Simulation summary

Ca3Au4Ga7 (C2/m); r2SCAN; plasma frequency 4.15 eV; rms Fermi velocity 6.24 ×10⁵ m/s; resistivity times mean free path 19.2 ×10⁻¹⁶ Ω m²; lowest plasma frequency 3.29 eV; highest plasma frequency 5.04 eV; resistivity times mean free path along best axis 13.6 ×10⁻¹⁶ Ω m²
TlBa2LaSe4 (P2/m); r²SCAN+rVV10; hole mass (at 15° from the normal to the ab plane) 0.35 m_e; hole mass (along b) 0.40 m_e; hole mass (at 15° from a) 1.0 m_e